Simulation summary

MgHgSi2P4 (I-4), C on P's site, in the growth that favours it most by r²SCAN with HSE06 band edges (remark: further charges may be stable) → formation energy (EF = Eg/2) 2.23 eV